First-principles data

| crystal | space group | case | functional | conduction band minimum below the vacuum level [eV] |
|---|---|---|---|---|
| BiSbSe2Te | R3m | sheet, 1 layer | r2SCAN+D3(BJ) | 4.65 |
| (11-20)-oriented trigonal Cd1 Pb2 S1 Te2 surface | P-3m1, trigonal | 10.8 Å thick film | DFT (PBEsol) | 3.95 |